DFT results

SeF4 (space group P21) was studied in HSE06+D3(BJ) (remark: doubtful: this method may have relaxed the cell to another structure than the given one; without LO-TO splitting), where its highest zone-center phonon frequency equals 751 cm-1.
tetragonal W3Mo2V (space group No. 123) was studied in MACE-MPA-0 (machine-learned potential) (remark: without LO-TO splitting), where its highest zone-center phonon frequency equals 292 cm-1.
orthorhombic Ga4NP3 (space group No. 38) was studied in DFT (r2SCAN) (remark: without LO-TO splitting), where its highest zone-center phonon frequency equals 502 cm-1.
monoclinic Zn2SnRb2Te4 (space group No. 12) was studied in DFT (PBEsol) (remark: without LO-TO splitting), where its highest zone-center phonon frequency equals 193 cm-1.
Within DFT (PBEsol), tetragonal AgCuLaGe2 (space group No. 119) (remark: without LO-TO splitting) is found to have a highest zone-center phonon frequency of 245 cm-1.
monoclinic Al7Pt (space group No. 10) was studied in hybrid DFT (HSE06) (remark: without LO-TO splitting), where its highest zone-center phonon frequency equals 360 cm-1.
Within DFT (PBEsol), cubic AuCa2As (space group No. 225) (remark: without LO-TO splitting) is found to have a highest zone-center phonon frequency of 195 cm-1.
Within DFT (r2SCAN), orthorhombic NbAsS (space group No. 71) (uniaxially strained by -3% along [001]) (remark: without LO-TO splitting) is found to have a highest zone-center phonon frequency of 309 cm-1.
Within DFT (r2SCAN), cubic AlRhIrMg (space group No. 216) (remark: without LO-TO splitting) is found to have a highest zone-center phonon frequency of 357 cm-1.
Within PET-OMat-S (machine-learned potential), PbSn4S5 (space group R-3m) (remark: without LO-TO splitting) is found to have a highest zone-center phonon frequency of 228 cm-1.
Au2CdSiS3Te (space group Cm) was studied in DFT (r2SCAN) (remark: without LO-TO splitting), where its highest zone-center phonon frequency equals 482 cm-1.
cubic Li2AuHf (space group No. 216) was studied in vdW-DF3-opt2 (remark: without LO-TO splitting), where its highest zone-center phonon frequency equals 394 cm-1.